Calculated properties

r²SCAN gives an O atom (bonded to 1 In, 1 Ga and 2 Zn; to 1 In, 1 Ga and 1 Zn without the defect; 3.07 Å from the defect) at interstitial H (charge -1; as H on metal; nearest metals Ga at 1.7 Å, Zn at 1.7 Å, Ga at 3.0 Å, In at 3.3 Å and Ga at 3.4 Å) in InGaZnO4 in the amorphous state (remark: such values missed their lab check; a learned potential made the glass; the structure isn't a minimum in HSE06; usually not the lowest form at this charge) a ¹⁷O quadrupolar coupling constant C_Q of -3.17 MHz and an electric field gradient asymmetry parameter of 0.81.